## Cu(111) (clean surface), reaction SiH2I2 → SiH2I* + I* at a full inhibitor layer of butanethiol (bound by BuSH → C4H9S* + ½ H2; 6.1 per nm²), less one molecule per cell,, 1.48 nm² cell, gas at 10 Pa
transition-state theory on rev-vdW-DF2//r2SCAN+rVV10 results
remark: not checked against measurements; with estimated vibrations
base-10 logarithm of the per-site forward rate in s⁻¹ at 400 °C, assuming no reverse reaction: 2.5

## Mo(110) (clean surface), reaction MoO2Cl2 → MoO2Cl* + Cl* at a full inhibitor layer of CF3COOH (bound by CF3COOH → C2OF3* + O* + ½ H2; 3.9 per nm²), less one molecule per cell,, 1.54 nm² cell, gas at 10 Pa
transition-state theory on r2SCAN+rVV10 results
remark: not checked against measurements; no saddle was found; the products lie above the transition state; with estimated vibrations
base-10 logarithm of the per-site forward rate in s⁻¹ at 400 °C, assuming no reverse reaction: 4.2

## amorphous Ta2O5 with 4.7 OH per nm², reaction O-H* + Mo(C6H6)2 → O-Mo(C6H6)(C6H6·H)*, 1.27 nm² cell, gas at 10 Pa
transition-state theory on rev-vdW-DF2//r2SCAN+rVV10 results
remark: this method missed its lab check on sticking probabilities; a lower path may exist; a structure isn't fully relaxed; one patch of a glass that a learned potential made; the slab has a lower form
base-10 logarithm of the per-site forward rate in s⁻¹ at 250 °C, assuming no reverse reaction: -3.2

## a-WO3 surface (4.1 OH nm⁻²) representing the native oxide of tungsten, reaction pyridine → C5H5N(H)* (in which the surface's O-H bond parts, with what it took from the surface in brackets), 1.46 nm² cell, gas at 10 Pa
transition-state theory on optB88-vdW//r2SCAN+rVV10 results
remark: r2SCAN+rVV10 missed its lab check on sticking probabilities; no saddle was found; one patch of a glass that a learned potential made
base-10 logarithm of the per-site forward rate in s⁻¹ at 250 °C, assuming no reverse reaction: 4.4